Calculated properties

| Crystal | System | Theory | Minimum center–ligand bond length r(Si–O) [Å] | Largest Si–O separation between centre and ligand [Å] | Minimum O-Si-O angle [degrees] | Maximum bond angle θ(O-Si-O) [degrees] |
|---|---|---|---|---|---|---|
| gaseous Si(OMe)3(acac) | name: (acetylacetonato)trimethoxysilane | ωB97X-D3(BJ) | 1.641 | 1.972 | 81 | 177 |